Computed values

When Cs₂Sc₂PaS₆ (cesium scandium protactinium sulfide) (C2/m, monoclinic) is calculated with r2SCAN+rVV10, the electrons per atom (filled shells, Cs 5p) is 6.0, the band centre from the valence band top (filled shells, Cs 5p) is -10.00 eV, the electrons per atom (filled shells, Sc 3d) is 1.6, the electrons per atom (filled shells, Pa 6d) is 2.4, the electrons per atom (filled shells, Pa 5f) is 1.8 and the band centre from the valence band top (filled shells, Pa 5f) is -1.41 eV. When La₅Cu₄AuAl₁₅ intermetallic (I4mm, tetragonal) is calculated with DFT (r2SCAN), the electrons per atom (filled shells, Au 5d) is 9.5, the band centre from the Fermi level (filled shells, Au 5d) is -5.73 eV, the electrons per atom (filled shells, Al 3p) is 2.2 and the band centre from the Fermi level (filled shells, Al 3p) is -2.96 eV. When CoZnSn intermetallic (Pnma, orthorhombic) is calculated with DFT (r2SCAN), the mean Bader charge (Co) is -0.38 e, the mean Bader charge (Zn) is 0.17 e and the mean Bader charge (Sn) is 0.21 e. When La₃HfP₄ (lanthanum hafnium phosphide) (Cmmm, orthorhombic) is calculated with DFT (r2SCAN), the electrons per atom (filled shells, La 5d) is 2.0, the electrons per atom (filled shells, La 4f) is 0.2, the band centre from the Fermi level (filled shells, La 4f) is -2.03 eV, the electrons per atom (filled shells, Hf 5d) is 2.7, the electrons per atom (filled shells, P 3p) is 3.9 and the band centre from the Fermi level (filled shells, P 3p) is -2.68 eV. We ran DFT (r2SCAN) on Nb₃Rh₂Pt intermetallic (P4/mmm, tetragonal) and found that its interband ε2 (3 eV) is 19 and its interband ε2 (5 eV) is 13. When C₆H₉N₅O₄ (P-1, triclinic) is calculated with r2SCAN+rVV10, the elastic constant (C44) is 10.3 GPa, the elastic constant (C55) is 12.6 GPa, the elastic constant (C66) is 9.4 GPa, the elastic constant (C14) is -4.8 GPa, the elastic constant (C15) is -2.8 GPa and the elastic constant (C16) is 8.3 GPa. We ran DFT (r2SCAN) on Rh₅B₄ (rhodium boride) (P6₃/mmc, hexagonal) and found that its formation energy is -0.4 eV/atom. When Sr₃LaRhO₆ (strontium lanthanum rhodium oxide) (R-3c, rhombohedral) is calculated with DFT (r2SCAN), the field gradient Vzz (Sr) is -6.18 ×10²¹ V/m², the field gradient's asymmetry (Sr) is 0.52, the quadrupole coupling size (Sr) is 45.6 MHz, the highest NQR line (Sr) is 7.43 MHz, the field gradient Vzz (La) is -38.5 ×10²¹ V/m² and the field gradient's asymmetry (La) is 0.00. We ran DFT (r2SCAN) on HfFeAl2 (P21/m) and found that its states at Fermi level with spin-orbit coupling is 0.36 per eV per atom and its cohesive energy with spin-orbit coupling is 4.79 eV/atom. When Ce₃AlVS₇ (cerium aluminum vanadium sulfide) (P6₃, hexagonal) is calculated with DFT (r2SCAN), the mean Bader basin volume (Ce) is 20.0 Å³, the mean Bader basin volume (Al) is 5.0 Å³, the mean Bader basin volume (V) is 10.6 Å³ and the mean Bader basin volume (S) is 27.5 Å³. We ran DFT (r2SCAN) on RbPd2F5 (Imma) and found that its elastic constant (C44) is 26.1 GPa, its elastic constant (C55) is 4.6 GPa and its elastic constant (C66) is 11.7 GPa. When Fe₂Co intermetallic (P-3m1, trigonal) is calculated with DFT (r2SCAN), the elastic constant (C11) is 360 GPa, the elastic constant (C12) is 126 GPa, the elastic constant (C13) is 111 GPa, the elastic constant (C33) is 357 GPa, the elastic constant (C44) is 91.9 GPa and the elastic constant (C14) is -31.1 GPa. We ran DFT (r2SCAN) on Be₂TeS (I-42d, tetragonal) and found that its gap slope with pressure is -23.3 meV/GPa, its calculated gap slope with log volume is 1.75 eV, its calculated least direct gap slope with log volume is 1.75 eV and its hydrostatic bulk modulus is 75.1 GPa. We ran DFT (r2SCAN) on CaCd3O4 (Pm-3m) and found that its mean Bader basin volume (Ca) is 11.0 Å³, its mean Bader basin volume (Cd) is 14.2 Å³ and its mean Bader basin volume (O) is 12.9 Å³. We ran DFT (r2SCAN) on Y₃MnInS₇ (yttrium manganese indium sulfide) (P6₃, hexagonal) and found that its field gradient Vzz (In) is -4.26 ×10²¹ V/m², its field gradient's asymmetry (In) is 0.00, its quadrupole coupling size (In) is 79.5 MHz and its highest NQR line (In) is 13.3 MHz. We ran r2SCAN+rVV10 on CsAgAcBr5 (C2/c) and found that its calculated band gap is 3.6 eV.